First-principles data

| compound | space group | theory | K2Ag4S3–Na2Ag4S3 mixing energy (C2/m endmembers as reference) [meV atom⁻¹] |
|---|---|---|---|
| ordered K0.5Na1.5Ag4S3 | Cm | DFT-r2SCAN | 4.78 |